DFT results

Co₄NiPtCu₂ (P2/m), 1:1 superlattice by DFT-PBEsol → mean distance from Ni to its 12 nearest neighbours 2.492 Å, mean distance from Pt to its 12 nearest neighbours 2.558 Å